Calculated properties

Task: estimate the r2SCAN shifted to the HSE06 gap result for Ca2HgAsP (Cmc2_1).
Answer: refractive index n along [100] at λ = 589 nm 3.72, real part of the refractive index for E ∥ b at 589 nm 3.86 and c-axis refractive index at 589 nm 3.77

Q: What does r2SCAN shifted to the HSE06 gap give for sodium tetrahydroxozincate (P2_1/c)?
A: The index of refraction at 30° to the a-axis for a wavelength of 589 nm is 1.56, the refractive index at 10° from [001] at a wavelength of 589 nm is 1.57 and the real part of the refractive index for E ∥ b at 589 nm is 1.58.

Task: estimate the r2SCAN shifted to the HSE06 gap result for La3InS6 (P2_12_12).
Answer: refractive index n along [100] at λ = 589 nm 2.79, real part of the refractive index for E ∥ b at 589 nm 2.87 and c-axis refractive index at 589 nm 2.79

Task: estimate the r2SCAN+rVV10 shifted to the HSE06 gap result for C13H13AgN4O3S (P-1).
Answer: index of refraction at 38° to the a-axis for a wavelength of 589 nm 1.61, index of refraction at 589 nm along a principal axis tilted 31° from b 1.88 and index of refraction at 54° to the a-axis for a wavelength of 589 nm 2.32

Q: What does r2SCAN shifted to the HSE06 gap give for KPdPaS3 (Cmcm)?
A: The refractive index n along [100] at λ = 589 nm is 2.99, the real part of the refractive index for E ∥ b at 589 nm is 2.57 and the c-axis refractive index at 589 nm is 4.57.

Q: What does r2SCAN+U+rVV10 shifted to the HSE06 gap give for CsCoMnCl6 (C2)?
A: The refractive index at 16° from [001] at a wavelength of 589 nm is 1.89, the index of refraction at 18° to the a-axis for a wavelength of 589 nm is 2.19 and the real part of the refractive index for E ∥ b at 589 nm is 2.34.

Q: What does r2SCAN shifted to the HSE06 gap + spin-orbit coupling give for SrCa2Po3 (Immm)?
A: The refractive index n along [100] at λ = 589 nm is 3.27, the real part of the refractive index for E ∥ b at 589 nm is 3.28 and the c-axis refractive index at 589 nm is 3.29.

Q: What does r2SCAN+U shifted to the HSE06 gap give for NiSbO2 (C2221)?
A: The refractive index n along [100] at λ = 589 nm is 3.30, the real part of the refractive index for E ∥ b at 589 nm is 2.73 and the c-axis refractive index at 589 nm is 2.75.